monoclinic HfO2 (P21/c), Se on O's site, on the O site with 3 Hf neighbours at a mean 2.08 Å, net spin 1 μB at charge +3 and 0 μB at charge +2 / HSE06 hybrid DFT (remark: it has rearranged away from the named sites; one charge is never the lowest (negative U); such energies were too low in their lab check) / vertical PL energy, conduction band electron captured by the defect at q = +3: 3.40 eV / vertical photoionization energy for electron emission from charge state +2: 5.56 eV